{"formula": "Ba2BiMgO6", "sg": "Fm-3m", "xc": "r²SCAN", "bulk modulus [GPa]": 110}
{"formula": "MgSnAsP", "sg": "I212121", "xc": "HSE", "calculated band gap [eV]": 1.66}